Computed values

Formula  Symmetry  Theory  Volume [A^3/atom]
ZnIn2SnAs4  I-42m  vdW-DF3-opt1  26